At the SevenNet-l3i5 (machine-learned potential) level, neptunium diantimonide [Cmce] shows a ΔEf of -0.2 eV atom⁻¹.
According to r2SCAN, Hf3Ti5Ru2 [P1] has a ΔEf of -0.3 eV atom⁻¹.
At the PBEsol level, Fe3In4 [C2/m] shows a ΔEf of 0.1 eV atom⁻¹.
According to PET-OMat-S (machine-learned potential), CoPtCu4 [P-3m1] has a ΔEf of 0.0 eV atom⁻¹.
At the PBEsol level, AlAsO4 [P21] shows a ΔEf of -2.0 eV atom⁻¹. As measured, AlAsO4 (P3121) has a formation enthalpy of -1431.1 kJ/mol (298.15 K).
At the OFR2 level, Ba2TaS2Se2 [I4/mmm] (remark: doubtful: it includes the strain energy of another functional's geometry) shows a ΔEf of -1.8 eV atom⁻¹.
According to PBEsol, CoNi2Si3 [P2_1/m] has a ΔEf of -0.6 eV atom⁻¹.
At the PBEsol level, Li4Ge2S3O3 [P1] shows a ΔEf of -1.3 eV atom⁻¹.
According to PBEsol, Co5Al3Ga3 [Imm2] has a ΔEf of -0.5 eV atom⁻¹.
According to r2SCAN+D3(BJ), InGa2Se3 [C2/m] has a ΔEf of -0.6 eV atom⁻¹.
According to r2SCAN+SOC, La3Pt2Si4 [C2/m] has a ΔEf of -1.1 eV atom⁻¹.
According to PBEsol, CuRhCo12Pd2 [Imm2] has a ΔEf of 0.1 eV atom⁻¹.
At the PBEsol level, In6Al2N4As3P [Cm] shows a ΔEf of -0.1 eV atom⁻¹.
According to PET-MAD-S 1.6 (machine-learned potential), YZr3C2S2 [P3m1] has a ΔEf of -1.6 eV atom⁻¹.
According to MACE-MPA-0+D3(BJ) (machine-learned potential), a 2D sheet of yttrium(III) iodide [R-3] (1-layer) has a ΔEf of -1.7 eV atom⁻¹.
At the PBEsol level, Ag2ZnAsS4 [I-4] shows a ΔEf of -0.2 eV atom⁻¹.
According to PBEsol, Ga3NPSb [Cm] has a ΔEf of -0.1 eV atom⁻¹.
At the AM05 level, Cs2P3 [Fmmm] shows a ΔEf of -0.5 eV atom⁻¹.
According to HSE06, a 2D sheet of PtSnNb2S8 [Pm] (1-layer) (remark: doubtful: it includes the strain energy of another functional's geometry) has a ΔEf of -0.7 eV atom⁻¹.
According to LDA, Sr4CaCdPNBi2 [P4mm] has a ΔEf of -1.0 eV atom⁻¹.
According to PBEsol, ζ′-Au5Sn has a ΔEf of -0.1 eV atom⁻¹. Experiment gives Au5Sn (R32) a formation enthalpy of -34.8 kJ/mol (ζ′, hcp).
According to HSE06+D3(BJ), a sheet of HfZr2S3Te3 [P1] (1 layer) (remark: doubtful: it includes the strain energy of another functional's geometry) has a ΔEf of -1.2 eV atom⁻¹.
At the r2SCAN level, Ru4NiGe5 [C2/m] shows a ΔEf of -0.1 eV atom⁻¹.
At the rVV10 level, CoNiB2 [C2/m] (remark: doubtful: it includes the strain energy of another functional's geometry) shows a ΔEf of -0.2 eV atom⁻¹.